Am4Zr3TiO14 [R-3m] by r2SCAN => magnetic moment 1.09 μB/atom
CaPu2F7 [R-3m] by r2SCAN => magnetic moment 1.10 μB/atom
ScZrAu2Zn2 [P-3m1] by r2SCAN => magnetic moment 0.14 μB/atom
ZrMnIn5 [P4/mmm] by r2SCAN => magnetic moment 0.00 μB/atom
HfZrAg3 [P4/nmm] by r2SCAN => magnetic moment 0.00 μB/atom
Cr3GaC [Cmcm] by r2SCAN => magnetic moment 0.00 μB/atom
Rb3MnNp2Te6 [C2/m] by r2SCAN+rVV10 => magnetic moment 1.00 μB/atom
Ce4O3N [Pm-3m] by r2SCAN => magnetic moment 0.00 μB/atom
NaTl2PuCl6 [P21/c] by r2SCAN+U => magnetic moment 0.50 μB/atom
ThFe2Al10 [Cmcm] by r2SCAN => magnetic moment 0.00 μB/atom
Sr2InReO6 [P21/c] by r2SCAN => magnetic moment 0.20 μB/atom
MgRuZn2 [P4/mmm] by r2SCAN => magnetic moment 0.12 μB/atom
Zr5Mn4Zn [P4/mmm] by r2SCAN => magnetic moment 0.00 μB/atom
AgCoPO4 [P-1] by r2SCAN+U => magnetic moment 0.00 μB/atom
LiMgCoF6 [P42nm] by r2SCAN+U => magnetic moment 0.00 μB/atom
Ca3ZnCoO6 [C2/c] by r2SCAN+U => magnetic moment 0.00 μB/atom